DFT results

r²SCAN+rVV10 run on Pca2_1 ZrO2 (001) slab in vacuum (6 cation layers), polar c axis, bare surfaces, positive and negative faces defined by the polarization before relaxation (remark: not checked against measurements; the film left that phase as it relaxed, and what it became depends on the search) finished: excess stress per face along the cell's 5.06 Å edge (positive if tensile) = 0.82 N/m, excess stress per face perpendicular to the cell's 5.06 Å edge (positive if tensile) = 4.58 N/m, magnitude of the shear excess stress per face along the cell's 5.06 Å edge = 5.12 N/m